## bare W(110), surface W atom (bonded to H and 10 W, and to C of the adsorbate; level with the adsorbate-free surface's top heavy atom; one of 2 alike) beside the adsorbed product of the step NMe2* → MeN=CH2* + H* (earlier: NMe2 is adsorbed alone), coverage 0.88 per nm²
r2SCAN ΔSCF on r2SCAN+rVV10 geometries results
remark: its lab check passed, but had no case like this; the product may have lower forms
W 4f7/2 binding energy (referenced to the Fermi level, calibrated to one measured line): 31.27 eV
W 4f7/2 binding energy shift relative to the substrate peak: -0.12 eV
ΔBE_initial(W 4f7/2) vs. substrate peak: 0.00 eV
final-state term of ΔEB(W 4f7/2) relative to the substrate peak: -0.12 eV

## cubic Y2O3, pair made of O-site F and Y-site Hf, defect charge -1, S = 1/2, Y position (6 × O, d_avg = 2.28 Å), ~C1 point symmetry
DD-PBE0 on HSE06 geometries results
net spin magnetization summed over all F sites: 0.00 electrons
net spin magnetization summed over all Hf sites: 0.00 electrons
net spin magnetization summed over all O sites: 0.37 electrons
net spin magnetization summed over all Y sites: 0.62 electrons

## amorphous In-Zn oxide (In:Zn = 1:5), In atom (bonded to 5 O; to 6 O without the defect; 2.26 Å from the defect) at an O vacancy (charge +2; the missing O was bonded to 1 In and 3 Zn; nearest metals Zn at 2.2 Å, In at 2.3 Å, Zn at 2.3 Å, Zn at 2.5 Å and Zn at 3.3 Å)
r2SCAN results
remark: such values missed their lab check, which had only other elements; a learned potential made the glass
¹¹⁵In NMR quadrupolar coupling parameter C_Q: 298 MHz
ηQ: 0.71

## α-cristobalite SiO2(101) slab with single (Q3) silanols at a coverage of 4.9 nm⁻², O atom (in C4H13N2O3Si; bonded to H and O; accepting an H bond from O, donating an H bond to O) of the adsorbed product of the step O-SiH(NMe2)2* + O3 → O-SiH(NMe2)(NMeCH2-OOOH)* (earlier: SiH(NMe2)3 binds at O-H and loses NMe2 as HNMe2), 0.61 nm⁻² coverage
r2SCAN on r2SCAN+rVV10 geometries results
remark: the product may have lower forms
Q_Bader of O (ground state): -0.66 e

## cubic InP in #216, In primary knock-on atom (PKA), primary knock-on atom with 4 bonds to P, initial kinetic energy 14.3 eV, directed along [0.34 0.92 -1], 49° from head-on with a bonded neighbor, aimed 1.0 Å wide of the In atom 4.0 Å ahead, one 144-atom simulation at 0 K
r2SCAN molecular dynamics results
ΔE_pot at 76.85 fs (relative to the pristine crystal): 7.68 eV
ΔE_pot at 113.93 fs (relative to the pristine crystal): 8.81 eV
ΔE_pot at 169.98 fs (relative to the pristine crystal): 10.71 eV
ΔE_pot at 248.25 fs (relative to the pristine crystal): 10.49 eV
ΔE_pot at 374.22 fs (relative to the pristine crystal): 8.65 eV
ΔE_pot at 560.76 fs (relative to the pristine crystal): 9.21 eV

## zinc-blende GaP, Ti hopping between interstitial positions, path: the lowest for long-range travel, charge +1
HSE06 results
remark: a doubtful electronic state; not checked against measurements
migration barrier: 1.78 eV
migration volume (positive if pressure raises the barrier): 10.0 Å3
biaxial strain sensitivity of the activation energy for migration, (001) plane, tension positive, signed minimum over orientations: -66 meV/%
rate of change of the diffusion barrier with equibiaxial tensile strain in the (001) plane, highest value over orientations: -56 meV/%
lower limit over orientations of the slope of hopping barrier versus tensile strain, uniaxial loading along [110]: -66 meV/%
maximum strain derivative of the migration barrier over orientations, uniaxial stress along [110] (tensile strain positive): 11 meV/%

## [LaCl2(OH)(H2O)4] in aqueous solution, distorted pentagonal bipyramidal, singlet
ωB97M-V/SMD//B3LYP-D4 with no outer waters results
IAO net charge q(La): 1.45 e
average net charge per Cl ligand from IAO population analysis: -0.68 e
mean q_IAO per H₂O ligand: 0.12 e
sum of IAO atomic charges over the OH ligand: -0.57 e
IAO partial charge of the most positively charged hydrogen atom: 0.426 e

## fluorinated (0001)-oriented alpha-phase Al2O3, fluorine areal density 15.3×10¹⁴ cm⁻², ligand transfer F* + AlCl2(CH3) → Cl* + AlFCl(CH3), which hands Cl to a top Al atom (originally bonded to 3 O and 3 F), 1.37 nm² slab cell
rev-vdW-DF2//r2SCAN+rVV10 results
remark: not checked against measurements
adsorption energy before reaction (negative if bound): -0.33 eV
overall reaction energy for the lowest-energy surface structure found, separated reactants to separated products: 0.84 eV

## rutile GeO2, pair made of Ge-site As and a Ge vacancy defect, charge -2, spin 1/2, about C1 symmetry, nucleus: O with 2 Ge at 1.91 to 1.92 Å, with the most spin
r2SCAN on HSE06 geometries results
CQ(¹⁷O): -11.3 MHz
spin density integrated over the atom's Voronoi cell: 0.793 electrons

## gaseous PdCl2(tmeda), name: dichloro(tetramethylethylenediamine)palladium
ωB97M-V//ωB97X-D3(BJ) results
cation energy change on optimisation from the neutral molecule's geometry: -0.34 eV
anion energy change on optimisation from the neutral molecule's geometry: -0.94 eV

## orthorhombic IrSi in #62, vacancy-mediated migration of Pt, substitutional on the Si site, paired with a Si vacancy, b < a < c setting
PBEsol on r2SCAN geometries results
remark: not checked against measurements
binding energy of the solute–vacancy pair (positive values mean binding): 0.36 eV

## F_O-doped α-Ga2O3 (R-3c) at 4.17% O-site occupancy (2.6×10^21 cm^-3), neutral dopants in a periodic supercell, undoped r2SCAN lattice parameters, without SOC
r2SCAN results
remark: not checked against measurements
shift of the valence band maximum on doping, referenced to the host atomic cores: -0.078 eV
band-unfolding weight of the VBM state: 91 %
F contribution to the valence band maximum: 0.2 %
conduction-band shift ΔEc relative to the undoped crystal, aligned at the host cores: -0.200 eV
unfolded spectral weight of the conduction band minimum: 99 %
F character of the CBM: 1.0 %

## SiH3CH3* ⟶ CH3* + SiH3* on Co/Si-terminated CoSi(100) with a PF3 areal density of 4.3 per nm², slab cell with a surface area of 1.17 nm²
rev-vdW-DF2 results
remark: this method missed its lab check on clean surfaces' barriers
activation barrier relative to the adsorbed reactant: 1.36 eV
reverse reaction barrier with respect to separately adsorbed products: 1.32 eV
saddle-point energy with respect to the gaseous reactant: 0.25 eV

## a-InGaZnO4 model prepared by cooling at 3 K/ps, Zn atom (bonded to 5 O; to 4 O without the defect; 2.54 Å from the defect) at interstitial H (charge +1; as a hydroxyl; nearest metals Ga at 2.4 Å, Zn at 2.5 Å, In at 2.9 Å, Zn at 3.0 Å and Ga at 3.3 Å)
HSE06 on r2SCAN geometries results
remark: such values missed their lab check; a learned potential made the glass
C_Q (e²qQ/h) of ⁶⁷Zn: -20.1 MHz

## 4H-SiC in #186, pair made of C-site S and a C self-interstitial, C_h site, net magnetic moment 1 μB at q = +1 and 0 μB at q = 0, not the lowest-energy form but a metastable one at q = 0
r2SCAN + one-dimensional multiphonon theory with HSE06 coupling results
remark: from an extrapolated curve; such values missed their lab check badly, and real capture can be far faster
direct multiphonon-emission cross section for valence-band hole capture at 300 K, q = 0: 1.2e-17 cm²

## monoclinic HfO2 in P21/c, S on O's site next to interstitial H, on the O site with 3 Hf neighbours at a mean 2.08 Å, net spin 0 μB at charge +3 and 1 μB at charge +2
HSE06 results
remark: it has rearranged away from the named sites; one charge is never the lowest (negative U)
ΔQ (+3/+2): 3.93 amu^½ Å
maximum atomic displacement between charge states +3 and +2: 0.45 angstrom

## Si(100)-(2×1), with one Cl on each dimer atom, O atom (in C4H12O4Ti; bonded to C and Ti; O-C 1.40 Å, O-Ti 1.77 Å) of reacted Ti(OMe)4 (turned into C4H12ClO4Ti (with Cl from the slab, on Si)), coverage 0.85 per nm²
r2SCAN on r2SCAN+rVV10 geometries results
remark: other products may be lower
Q_Bader of O (ground state): -1.12 e
O Bader charge (core-hole state, incl. hole charge): -0.68 e
number of electrons gained by the adsorbate on core-hole formation from Bader analysis, which overestimates the charge transfer: 0.20

## tetragonal (P42/nmc) Hf0.5Zr0.5O2:Pr with Pr at a cation-site fraction of 6.25% and compensating V_O at an O-site fraction of 1.56%, cell and ions relaxed to zero stress, single Hf15Zr15Pr2O63 SQS cell
r2SCAN+rVV10 results
remark: the tetragonal cell is distorted, and is tetragonal only on average
cell volume per cation: 33.92 Å3

## InGaZnO4 (space group R3m) doped with 1.4×10²¹ cm⁻³ As on 11.1% of the Zn sites, crystal with Ga and Zn in separate layers, ordered array of neutral dopants, lattice fixed at undoped r2SCAN, site symmetry 1, no SOC
LAK on r2SCAN geometries results
remark: not checked against measurements; another form is close in energy, and other methods may prefer it
EF − EC (undoped host with the same number of electrons in jellium): 1.312 eV

## gaseous Mo2Cl10 in the saturated vapor over solid Mo2Cl10, P21/c molecular crystal with 4 formula units in the primitive unit cell
rev-vdW-DF2 results
remark: this method missed its lab check on differences between like compounds; melting and decomposition are ignored; the crystal's vibrations may need more k-points; the crystal's electronic state is unsure; this functional's sublimation energies depend on the pseudopotentials
mol. frac. at temp. where VP is 1 Torr: 1.5e-05

## Cu2Al3 in P-3m1, O at a vacancy of Cu near Cu on Al's site, replacing one 2d Al atom
r2SCAN results
defect relaxation volume (180-site supercell): -3.5 Å3
minimum interatomic distance between the defect atom and Al: 1.78 angstrom

## cubic ZnS, Zn-site P
r2SCAN with HSE06 band edges results
ZPL (h⁺ capture at q = 0): 1.81 eV
lattice reorganization energy λ (h⁺ capture, initial q = 0): 0.90 eV
average phonon energy for hole capture in charge state 0: 17 meV
lower bound to the Huang-Rhys S factor for hole capture at a centre in charge state 0: 53.6
classical activation barrier to radiationless hole capture at a centre of charge 0: 0.23 eV
spectral width of the emission at T = 300 K (h⁺ capture, initial q = 0): 0.52 eV

## amorphous ternary oxide containing indium and gallium in a mole ratio of 3 to 1, O atom (bonded to 3 In and 1 Ga at 2.12 to 2.23 Å), defect-free quenched configuration #7
HSE06 on r2SCAN geometries results
remark: such values missed their lab check; a learned potential made the glass
oxygen-17 quadrupolar coupling C_Q: -2.62 MHz

## *Hf(NH2)I3 → *Hf(NH)I3 + *H on the Hf/N-terminated HfN(100) facet
r2SCAN+rVV10//rev-vdW-DF2 results
remark: this method puts whole depositions too far uphill
energy change of the surface reaction, each species adsorbed on its own: -0.50 eV

## gas-phase dissociation Te(tBu)Cl⁻ → Te(tBu) + Cl⁻
ωB97M-V//ωB97X-D3(BJ) results
remark: not checked against measurements
0 K dissociation energy: 0.63 eV

## rhombohedral PtCoO2 in #166, delafossite, uniaxial stress state, pulled along [10-10], other stress components fully relaxed
r2SCAN results
strain perpendicular to both the pulling direction and [-12-10] at 1% axial extension: -0.1 %
strain perpendicular to both the pulling direction and [-12-10] at 2.5% axial extension: -0.4 %
strain perpendicular to both the pulling direction and [-12-10] at 5% axial extension: -0.7 %
strain perpendicular to both the pulling direction and [-12-10] at 7.5% axial extension: -1.1 %
strain perpendicular to both the pulling direction and [-12-10] at 10% axial extension: -1.4 %
strain perpendicular to both the pulling direction and [-12-10] at 12.5% axial extension: -1.7 %

## bare NiSi(010), in the setting Pnma, whose b is the shortest axis, B atom (bonded to 3 C, and to Si and Ni of the surface) of intact adsorbed BMe3, coverage 0.89 per nm²
r2SCAN+rVV10 results
remark: the thin slab distorts; the surface is metastable, as it has a lower form
length of the shortest boron–carbon bond: 1.60 angstrom
maximum B–C bond length: 1.75 angstrom
d(B–Si_surf): 2.17 angstrom
d(B–Ni_surf): 2.25 angstrom
z − z(top heavy atom of the adsorbate-free surface): 1.9 angstrom

## amorphous ternary oxide containing indium and zinc in a mole ratio of 5 to 1, In atom (bonded to 5 O; 3.90 Å from the defect) at interstitial H (charge +1; as a hydroxyl; nearest metals In at 2.5 Å, In at 2.6 Å, In at 2.7 Å, In at 2.8 Å and In at 3.2 Å)
HSE06 on r2SCAN geometries results
remark: such values missed their lab check, which had only other elements; a learned potential made the glass
¹¹⁵In NMR quadrupolar coupling parameter C_Q: -184 MHz

## WS2, recoiling W atom, 2H polytype, bonded to 6 S, 150-atom cell at 0 K, at r2SCAN+rVV10's lattice, kicked about 3° off [-1010], 38° from pointing at a bonded neighbour, on a line that passes 1.5 Å from the S atom 1.9 Å ahead
r2SCAN molecular dynamics results
remark: not checked against measurements; may be off, as a trajectory didn't conserve energy well
Ed (any lasting lattice damage): 31.1 eV
minimum recoil energy to create a vacancy–interstitial pair of either the recoiling atom or another atom: 31.1 eV

## a Si dangling bond (backed by three Si) near the interface of HfSiO4 on Si(001), 0.5 Å into the Si from interface 2, the lower (001) face of Si against HfSiO4, total charge 0, reaction: Si• + H2O → Si-OH + H
RPBE results
remark: one path at one site in one model; the released atom ends up bonded, not free; an end point may not be fully relaxed; the path dips below its end; not checked against measurements
energy of the reaction-path end point relative to the neutral dangling bond and H2O at infinite separation: 0.18 eV

## amorphous In-Zn oxide (In:Zn = 1:2), Zn atom (neighbours O at 1.88, 1.99 and 2.00 Å; H at 1.68 Å; nearest metal Zn at 2.80 Å; 1.68 Å from the defect) at an O vacancy with two H 4.3 Å away (charge 0; as two H on metals; the missing O was bonded to 4 In; the metals nearest to the vacant site are In at 2.2 Å, In at 2.7 Å, In at 2.7 Å, In at 2.9 Å and Zn at 3.0 Å)
LAK on r2SCAN geometries results
remark: such values missed their lab check; a learned potential made the glass; includes a lasting rearrangement of the glass
C_Q (e²qQ/h) of ⁶⁷Zn: -10.7 MHz
ηQ: 0.88

## a free-standing (001) film of 6 cation layers cut from antipolar orthorhombic (Pbca) Hf0.5Zr0.5O2, indexed on a 10.0 × 5.2 × 5.1 Å cell, Hf and Zr in alternate planes, bare, doped with 1 Sr for Hf and 1 O vacancy per 53 Å² cell, dopants in the second cation layer
one-shot HSE06 on r2SCAN+rVV10 orbitals and geometries results
remark: not checked against measurements; includes a lasting rearrangement of the host
energy to dissolve NaCl-structure SrO in the host and precipitate monoclinic HfO2: -0.597 eV per Sr